{"formula": "transition state for the gas-phase ligand-exchange reaction BBr2CH3 + Al(CH3)3 → BBr(CH3)2 + Al(CH3)2Br", "case": "singlet-state reaction", "xc": "ωB97X-D3(BJ)", "interatomic distance R(Al-Br) of the incipient bond [Å]": 2.61, "Al–Br Mayer bond order (forming bond)": 0.35}
{"formula": "encounter complex for gas-phase conversion of MoH(O)2Br and AlH3 into MoH2(O)2 and AlH2Br by ligand exchange", "case": "singlet state", "xc": "ωB97X-D3(BJ)", "aluminum–bromine distance for the bond that the reaction forms [Å]": 3.97, "Al-Br MBO (bond formed on reaction)": 0.00}